{"formula": "one additional B atom incorporated in an amorphous Ti37Al27C36 matrix", "case": "in one cell, at the highest saddle of the easiest endless path, with nearby atoms Al 2.15, Ti 2.21, Al 2.28, Ti 2.29 Å away", "xc": "r²SCAN", "remark": "a learned potential made the glass", "imaginary frequency of B with host atoms frozen, lowest of three modes [cm^-1]": 192, "middle of the three B normal-mode frequencies in a rigid host [cm^-1]": 409, "highest of the three normal-mode frequencies of boron in a rigid host [cm^-1]": 595}